Calculated properties

| crystal | system | functional | remark | acceptor ionization energy (0/-) [eV] | pressure derivative of the (0/-1) level position above the valence-band maximum [meV/GPa] | pressure coefficient of the depth of the (0/-1) charge transition level below the conduction band edge [meV/GPa] |
|---|---|---|---|---|---|---|
| hexagonal lanthanum oxide | Sr-on-La substitution paired with a vacant O site, global-minimum configuration found for each charge state | r²SCAN | not checked against measurements | 3.69 | 22 | -21 |